First-principles data

Rb2(NH2)Cl (space group Pbcm, #57)
functional: r2SCAN+rVV10
net magnetic moment μ: 0.00 μB per atom

Ga3WN5 (space group Pca2_1, #29)
functional: r2SCAN
net magnetic moment μ: 0.00 μB per atom

Ag3Sn5Bi2 (space group P-3m1, #164)
functional: r2SCAN+rVV10
net magnetic moment μ: 0.00 μB per atom

Ge2S3F2 (space group P2_1/c, #14)
functional: r2SCAN
net magnetic moment μ: 0.00 μB per atom

HfFeSi3 (space group Immm, #71)
functional: r2SCAN
net magnetic moment μ: 0.00 μB per atom

SnO (space group P2_1/c, #14)
functional: r2SCAN+U+rVV10
net magnetic moment μ: 0.00 μB per atom

Pd7Te (space group Fm-3m)
functional: r2SCAN
net magnetic moment μ: 0.00 μB per atom

Ga3Bi5 (space group I4/mmm, #139)
functional: r2SCAN+rVV10
net magnetic moment μ: 0.00 μB per atom

AuRuO2 (space group Imm2, #44)
functional: r2SCAN
net magnetic moment μ: 0.00 μB per atom

W2CuSn (space group Pm, #6)
functional: r2SCAN
net magnetic moment μ: 0.00 μB per atom

PtZrIrS5 (space group P2_1/m, #11)
functional: r2SCAN+rVV10
net magnetic moment μ: 0.00 μB per atom

ordered In0.5Ga0.5O (space group I4/mmm, #139)
functional: r2SCAN
net magnetic moment μ: 0.00 μB per atom

RbSiNH4F14 (space group I-4, #82)
functional: r2SCAN
net magnetic moment μ: 0.00 μB per atom

SrW3 (space group P4/nmm, #129)
functional: r2SCAN
net magnetic moment μ: 0.06 μB per atom

Sr3ScInSb4 (space group C2)
functional: r2SCAN
net magnetic moment μ: 0.00 μB per atom

MgAuInS2 (space group P4mm, #99)
functional: r2SCAN+rVV10
net magnetic moment μ: 0.00 μB per atom

ScNiZn3Bi4 (space group P2_1/m, #11)
functional: r2SCAN+rVV10
net magnetic moment μ: 0.00 μB per atom

Hg7BeSe8 (space group F-43m, #216)
functional: r2SCAN+rVV10
net magnetic moment μ: 0.00 μB per atom

Ir3BSb (space group I4/mmm, #139)
functional: r2SCAN+rVV10
net magnetic moment μ: 0.00 μB per atom

NaBa3Y(BO3)3Cl (space group C2221)
functional: r2SCAN
net magnetic moment μ: 0.00 μB per atom

NiSc2SbO6 (space group P63/m)
functional: r2SCAN+U+rVV10
remark: the magnetic order is undecided
net magnetic moment μ: 0.03 μB per atom

K3SrV3O3H9F23 (space group P3, #143)
functional: HSE06
net magnetic moment μ: 0.00 μB per atom

Pd2Ir2S5 (space group Pbcn, #60)
functional: r2SCAN+rVV10
net magnetic moment μ: 0.00 μB per atom

chalcopyrite MgGeSb2
functional: r2SCAN
net magnetic moment μ: 0.00 μB per atom

CuAsF5 (space group P21/m)
functional: r2SCAN+rVV10
net magnetic moment μ: 0.00 μB per atom

Mn2CoZn (space group P4/mmm, #123)
functional: r2SCAN
net magnetic moment μ: 0.00 μB per atom

Lu2ZnO4 (space group P6_3/mmc, #194)
functional: r2SCAN
net magnetic moment μ: 0.00 μB per atom

LaVMn2 (space group P4/nmm, #129)
functional: r2SCAN
net magnetic moment μ: 0.00 μB per atom

Sr3Nb2As4 (space group C2/m, #12)
functional: r2SCAN
remark: the magnetic order is undecided
net magnetic moment μ: 0.00 μB per atom

V3Rh5 (space group Pbam, #55)
functional: r2SCAN
remark: the magnetic order is undecided
net magnetic moment μ: 0.24 μB per atom

BaLa2Ga2As4 (space group C2/c, #15)
functional: r2SCAN
net magnetic moment μ: 0.00 μB per atom

ZnSc2O4 spinel
functional: r2SCAN
net magnetic moment μ: 0.00 μB per atom